Formula; System; Method; Remark; Result
CH3CH(CH3)OH* → CH3CH(CH2)OH* + H* on Ru(0001) precovered with 2.9 PF3/nm²; 1.02 nm² cell; harmonic transition-state theory on RPBE//rev-vdW-DF2; may be too fast, as any rise to the separated fragments isn't counted; "decadic logarithm of the forward rate coefficient in s⁻¹ at 200 °C 2.9; decadic logarithm of the forward rate coefficient in s⁻¹ at 300 °C 4.5; decadic logarithm of the forward rate coefficient in s⁻¹ at 400 °C 5.6"
reaction Ir(cod)(Cp)* → Ir(cod)* + (Cp)* on Ir(211) precovered with 7.7 NH per nm²; 1.82 nm² cell, cod: 1,5-cyclooctadiene; harmonic transition-state theory on r²SCAN+rVV10//rev-vdW-DF2; "the same calculation in rev-vdW-DF2 missed its lab check on clean surfaces' barriers; an adsorbate's ring lies on the surface, and has nearly left its metal; a lower path may have been missed; DFT didn't follow the whole path; may be too fast, as any rise to the separated fragments isn't counted"; "decadic logarithm of the forward rate coefficient in s⁻¹ at 200 °C -9.7; decadic logarithm of the forward rate coefficient in s⁻¹ at 300 °C -5.6; decadic logarithm of the forward rate coefficient in s⁻¹ at 400 °C -2.6"
CH2C(O)CHC(CH)O* dissociation to CH2C(O)CHC(C)O* + H* at the (100) surface of rhodium; -; harmonic transition-state theory on optB88-vdW//rev-vdW-DF2; the same calculation in rev-vdW-DF2 missed its lab check on barriers; "decadic logarithm of the forward rate coefficient in s⁻¹ at 200 °C 7.4; decadic logarithm of the forward rate coefficient in s⁻¹ at 300 °C 8.6; decadic logarithm of the forward rate coefficient in s⁻¹ at 400 °C 9.4; log10(k_rev/s⁻¹) at 300 °C, per site at unit coverages 6.7"
reaction Mo(cyclo[CCHCHCHCH])(Cp)* → Mo(Cp)* + cyclo[CCHCHCHCH]* on Mo(321); -; harmonic transition-state theory on optB88-vdW//rev-vdW-DF2; "the same calculation in rev-vdW-DF2 missed its lab check on barriers; an adsorbate's ring lies on the surface, and has nearly left its metal"; "decadic logarithm of the forward rate coefficient in s⁻¹ at 200 °C 9.2; decadic logarithm of the forward rate coefficient in s⁻¹ at 300 °C 9.9; decadic logarithm of the forward rate coefficient in s⁻¹ at 400 °C 10.3"
CH2OH* → CHOH* + H* on Si-terminated HfSi(210) (b < c < a); -; harmonic transition-state theory on r²SCAN+rVV10//rev-vdW-DF2; the same calculation in rev-vdW-DF2 missed its lab check on barriers; "decadic logarithm of the forward rate coefficient in s⁻¹ at 200 °C 5.3; decadic logarithm of the forward rate coefficient in s⁻¹ at 300 °C 6.7; decadic logarithm of the forward rate coefficient in s⁻¹ at 400 °C 7.6; log10(k_rev/s⁻¹) at 300 °C, per site at unit coverages 5.2"
decomposition of chemisorbed or physisorbed SiHF to surface-bound SiH and F on Co/Si-terminated CoSi2(110); -; harmonic transition-state theory on r²SCAN+rVV10//rev-vdW-DF2; the same calculation in rev-vdW-DF2 missed its lab check on barriers; "decadic logarithm of the forward rate coefficient in s⁻¹ at 200 °C 5.0; decadic logarithm of the forward rate coefficient in s⁻¹ at 300 °C 6.3; decadic logarithm of the forward rate coefficient in s⁻¹ at 400 °C 7.2; log10(k_rev/s⁻¹) at 300 °C, per site at unit coverages 2.9"
the reaction AlH2(Cp)* → AlH(Cp)* + H* on Al/Ru-terminated RuAl(110); -; harmonic transition-state theory on r²SCAN+rVV10//rev-vdW-DF2; "the same calculation in rev-vdW-DF2 missed its lab check on barriers; an adsorbate's ring lies on the surface, and has nearly left its metal; the slab's lower magnetic state isn't used"; "decadic logarithm of the forward rate coefficient in s⁻¹ at 200 °C 12.0; decadic logarithm of the forward rate coefficient in s⁻¹ at 300 °C 12.2; decadic logarithm of the forward rate coefficient in s⁻¹ at 400 °C 12.3"
the reaction Ni(tmeda)Cl2* + AlH3* → Ni(tmeda)Cl* + AlH3Cl* on Al-terminated Ni2Al3(10-11); tmeda: tetramethylethylenediamine; harmonic transition-state theory on optB88-vdW//rev-vdW-DF2; "the same calculation in rev-vdW-DF2 missed its lab check on barriers; an earlier saddle may be higher"; "log₁₀(k1/s⁻¹), forward step, per site with θ = 1 for each adsorbed reactant, T = 200 °C 6.5; log₁₀(k1/s⁻¹), forward step, per site with θ = 1 for each adsorbed reactant, T = 300 °C 7.6; log₁₀(k1/s⁻¹), forward step, per site with θ = 1 for each adsorbed reactant, T = 400 °C 8.4; log10(k_rev/s⁻¹) at 300 °C, per site at unit coverages 4.4"
reaction AlH2Cl* → AlH2* + Cl* on Al-terminated D023-ZrAl3(110); -; harmonic transition-state theory on RPBE//rev-vdW-DF2; -; "decadic logarithm of the forward rate coefficient in s⁻¹ at 200 °C 8.7; decadic logarithm of the forward rate coefficient in s⁻¹ at 300 °C 9.4; decadic logarithm of the forward rate coefficient in s⁻¹ at 400 °C 9.9; log10(k_rev/s⁻¹) at 300 °C, per site at unit coverages 10.7; reactive sticking coefficient at 300 °C (log10) 0.0"
the reaction Ti(CH3CH(CH3)O)4* → Ti(CH3CH(CH3)O)3* + CH3CH(CH3)O* on Si-terminated C54-TiSi2(111) precovered with 3.3 N(CH3)2 per nm²; 1.82 nm² cell; harmonic transition-state theory on RPBE//rev-vdW-DF2; "only an estimate, as no saddle converged; may be too fast, as any rise to the separated fragments isn't counted; the reactant is unbound in this method, so this means little"; "decadic logarithm of the forward rate coefficient in s⁻¹ at 200 °C -17.1; decadic logarithm of the forward rate coefficient in s⁻¹ at 300 °C -12.3; decadic logarithm of the forward rate coefficient in s⁻¹ at 400 °C -8.9"